{"compound": "M'-LuTaO4", "space_group": "P2/c", "method": "r²SCAN", "average Bader charge of Lu [e]": 2.28, "average Bader charge of Ta [e]": 2.99, "average Bader charge of O [e]": -1.32}
{"compound": "Al1 S3 Y1", "space_group": "Ama2", "method": "r2SCAN+rVV10", "average Bader charge of Y [e]": 2.05, "average Bader charge of Al [e]": 2.34, "average Bader charge of S [e]": -1.46}
{"compound": "C12H24Si3", "space_group": "Fdd2", "method": "r2SCAN+rVV10", "average Bader charge of Si [e]": 2.97, "average Bader charge of C [e]": -0.80, "average Bader charge of H [e]": 0.03}
{"compound": "Li2 Mn1 O4 Ti1", "space_group": "I-4m2", "method": "r2SCAN+U", "average Bader charge of Li [e]": 0.90, "average Bader charge of Mn [e]": 1.50, "average Bader charge of Ti [e]": 2.37, "average Bader charge of O [e]": -1.42}
{"compound": "K1 La1 Na1 O5 Ta1", "space_group": "P4/nmm", "method": "r²SCAN", "average Bader charge of K [e]": 0.86, "average Bader charge of Na [e]": 0.87, "average Bader charge of La [e]": 2.18, "average Bader charge of Ta [e]": 2.82, "average Bader charge of O [e]": -1.35}
{"compound": "Br2 Np1 S2", "space_group": "C2/m", "method": "r2SCAN+rVV10", "average Bader charge of Np [e]": 2.03, "average Bader charge of S [e]": -0.42, "average Bader charge of Br [e]": -0.59}
{"compound": "Au1 Cu1 La2 Pt1", "space_group": "P21/m", "method": "r²SCAN", "average Bader charge of La [e]": 1.48, "average Bader charge of Pt [e]": -1.39, "average Bader charge of Cu [e]": -0.19, "average Bader charge of Au [e]": -1.38}
{"compound": "Al1 Co1 Ni1 V1", "space_group": "F-43m", "method": "r²SCAN", "average Bader charge of V [e]": 1.00, "average Bader charge of Co [e]": -1.30, "average Bader charge of Ni [e]": -1.48, "average Bader charge of Al [e]": 1.78}
{"compound": "Br4 Cs1 K1 Pd1", "space_group": "Pmmm", "method": "r2SCAN+rVV10", "average Bader charge of Cs [e]": 0.84, "average Bader charge of K [e]": 0.85, "average Bader charge of Pd [e]": 0.45, "average Bader charge of Br [e]": -0.54}
{"compound": "Cl8 Co1 Fe2 Tl1", "space_group": "P-1", "method": "r2SCAN+U+rVV10", "average Bader charge of Tl [e]": 0.81, "average Bader charge of Co [e]": 1.28, "average Bader charge of Fe [e]": 1.49, "average Bader charge of Cl [e]": -0.63}
{"compound": "Sb2 Sc3 Y2", "space_group": "C2/m", "method": "r2SCAN+rVV10", "average Bader charge of Y [e]": 1.26, "average Bader charge of Sc [e]": 0.68, "average Bader charge of Sb [e]": -2.29}
{"compound": "Y3NS3", "space_group": "Pnma", "method": "r²SCAN", "average Bader charge of Y [e]": 2.02, "average Bader charge of N [e]": -1.82, "average Bader charge of S [e]": -1.42}
{"compound": "Ge1 Hf3 O8", "space_group": "I-42m", "method": "r²SCAN", "average Bader charge of Hf [e]": 2.75, "average Bader charge of Ge [e]": 2.50, "average Bader charge of O [e]": -1.34}
{"compound": "NaTl2NpS4", "space_group": "P2/m", "method": "r2SCAN+rVV10", "average Bader charge of Na [e]": 0.86, "average Bader charge of Tl [e]": 0.61, "average Bader charge of Np [e]": 2.01, "average Bader charge of S [e]": -1.02}
{"compound": "B3 Cr1 Mo1", "space_group": "Cmcm", "method": "r²SCAN", "average Bader charge of Mo [e]": 1.04, "average Bader charge of Cr [e]": 0.91, "average Bader charge of B [e]": -0.65}
{"compound": "Mo1 Pt5 Zn4", "space_group": "P4/mmm", "method": "r²SCAN", "average Bader charge of Mo [e]": 0.94, "average Bader charge of Pt [e]": -0.70, "average Bader charge of Zn [e]": 0.64}
{"compound": "Cu1 Fe2 Pt4 Rh1", "space_group": "P4mm", "method": "r²SCAN", "average Bader charge of Fe [e]": 0.80, "average Bader charge of Rh [e]": 0.21, "average Bader charge of Pt [e]": -0.55, "average Bader charge of Cu [e]": 0.37}
{"compound": "B4 Ru1 W1", "space_group": "P-6m2", "method": "r²SCAN", "average Bader charge of W [e]": 0.97, "average Bader charge of Ru [e]": 0.20, "average Bader charge of B [e]": -0.29}
{"compound": "Cu5 Ni1", "space_group": "Cm", "method": "r²SCAN", "average Bader charge of Ni [e]": -0.08, "average Bader charge of Cu [e]": 0.02}
{"compound": "CaMg2Au2In2", "space_group": "R-3m", "method": "r²SCAN", "average Bader charge of Ca [e]": 1.40, "average Bader charge of Mg [e]": 1.53, "average Bader charge of Au [e]": -2.09, "average Bader charge of In [e]": -0.14}
{"compound": "BaCoUS3", "space_group": "Cmcm", "method": "r²SCAN", "average Bader charge of Ba [e]": 1.46, "average Bader charge of Co [e]": 0.44, "average Bader charge of U [e]": 1.87, "average Bader charge of S [e]": -1.26}
{"compound": "F1 O4 S1 V1", "space_group": "P-1", "method": "r2SCAN+U", "average Bader charge of V [e]": 2.11, "average Bader charge of S [e]": 4.13, "average Bader charge of O [e]": -1.38, "average Bader charge of F [e]": -0.71}
{"compound": "magnesium carbodiimide (MgCN2)", "space_group": "P63/mmc", "method": "r²SCAN", "average Bader charge of Mg [e]": 1.75, "average Bader charge of C [e]": 1.80, "average Bader charge of N [e]": -1.78}
{"compound": "Au4 Bi1 Sb1 Sn2", "space_group": "I4/mmm", "method": "r²SCAN", "average Bader charge of Au [e]": -0.67, "average Bader charge of Sn [e]": 0.75, "average Bader charge of Bi [e]": 0.65, "average Bader charge of Sb [e]": 0.54}
{"compound": "B1 P2 Ti6", "space_group": "P-62m", "method": "r²SCAN", "average Bader charge of Ti [e]": 1.06, "average Bader charge of B [e]": -2.20, "average Bader charge of P [e]": -2.07}
{"compound": "LiH4IO6·H2O", "space_group": "P-1", "method": "r2SCAN+rVV10", "average Bader charge of Li [e]": 0.91, "average Bader charge of H [e]": 0.64, "average Bader charge of I [e]": 3.67, "average Bader charge of O [e]": -1.21}
{"compound": "La5TeS4", "space_group": "Immm", "method": "r2SCAN+rVV10", "average Bader charge of La [e]": 1.55, "average Bader charge of Te [e]": -1.45, "average Bader charge of S [e]": -1.58}
{"compound": "B3 Ba4 Ca1 N6", "space_group": "Im-3m", "method": "r²SCAN", "average Bader charge of Ba [e]": 1.37, "average Bader charge of Ca [e]": 1.52, "average Bader charge of B [e]": 2.06, "average Bader charge of N [e]": -2.20}
{"compound": "Nd1 Se1 Te2", "space_group": "Cmcm", "method": "r2SCAN+rVV10", "average Bader charge of Nd [e]": 1.81, "average Bader charge of Te [e]": -0.27, "average Bader charge of Se [e]": -1.28}
{"compound": "Ba1 Ga2 Mg3", "space_group": "Immm", "method": "r²SCAN", "average Bader charge of Ba [e]": 1.11, "average Bader charge of Mg [e]": 1.37, "average Bader charge of Ga [e]": -2.61}
{"compound": "Bi1 Pt1 Se1", "space_group": "P213", "method": "r²SCAN", "average Bader charge of Bi [e]": 0.83, "average Bader charge of Pt [e]": -0.42, "average Bader charge of Se [e]": -0.41}
{"compound": "Cu4 Ge4 La3", "space_group": "Immm", "method": "r²SCAN", "average Bader charge of La [e]": 1.53, "average Bader charge of Cu [e]": -0.33, "average Bader charge of Ge [e]": -0.81}